First-principles data

Formula, Space group, Theory, Bulk modulus B_0 [GPa]
CdSiPAs, "I212121, #24", PBEsol, 75
MgHfAg4 intermetallic, "Cmmm, #65", HSE06, 99
Sc2GeSb2Te7, P-3m1, rVV10, 33
L12 TiNi3, -, SevenNet-0 (machine-learned potential), 202